{"formula": "zinc-blende InP", "sg": "F-43m", "case": "In on P's site, charge +3, spin 1/2, about Cs symmetry, nucleus: P with 4 In at 2.56 to 2.60 Å, 3.31 Å from the atom with the most spin, mean of 2 alike", "xc": "DD-PBE0 on HSE06 geometries", "remark": "this charge is never the stable one", "spin-up minus spin-down electron count in the atom's Voronoi cell [electrons]": 0.075}